| Formula | Symmetry | Case | Method | Remark | Result |
|---|---|---|---|---|---|
| quartz (silicon dioxide) | P3221 | B interstitial (B_i), charge +1, C1 symmetry, local vibrational mode: the 2nd highest of 3 | r2SCAN | its lab check passed, but had no case like this; the structure may be metastable in r2SCAN | change in harmonic wavenumber when the defect's boron-11 atom is replaced by boron-10 16.9 cm^-1 |
| non-crystalline In–Ga–Zn oxide with [In]:[Ga]:[Zn] = 1:1:2 | - | Zn atom (bonded to 5 O; 3.46 Å from the defect) at interstitial H (charge +1; as a hydroxyl; nearest metals Zn at 2.5 Å, Zn at 2.6 Å, Zn at 2.6 Å, Zn at 2.9 Å and Zn at 3.0 Å) | HSE06 on r2SCAN geometries | such values missed their lab check; a learned potential made the glass; includes a lasting rearrangement of the glass | ⁶⁷Zn quadrupole coupling constant (C_Q) 18.0 MHz |
| Ti(NMe2)4 adsorbed on Si(100)-(2×1), with one NH2 and one H on each dimer, and every NH2 on the same side of the row | - | coverage 0.85 per nm², intact | r2SCAN+rVV10 | - | shortest hydrogen bond donated by surface N-H groups, H···N distance 2.21 angstrom; largest-magnitude change in Ti-N bond length on adsorption (signed) 0.011 angstrom |
| ZnO (P63mc) with Nb on 2.78% of the Zn sites (1.2×10²¹ cm⁻³) | - | periodic array of neutral dopants, at the undoped r2SCAN lattice, site symmetry m, no spin-orbit coupling | HSE06 on r2SCAN geometries | not checked against measurements; another form is close in energy, and other methods may prefer it | rigid-band Fermi level above the CBM of the pristine host at the same electron density 1.175 eV; rigid-band density of states at the Fermi level of the undoped host at the same electron concentration 1.9e+21 per eV per cm³ |